Simulation summary

formula	space group	theory	electronic DOS in a window of about ±0.2 eV centered on the Fermi energy [states/eV per atom]
Nb2CuSi2	Immm	r2SCAN	0.426